{"compound": "antiperovskite Sr3SnO", "system": "-2% uniaxial deformation along [110]", "method": "DFT-PBE", "lowest zone-center optical phonon frequency (negative if imaginary) [cm^-1]": 73.36}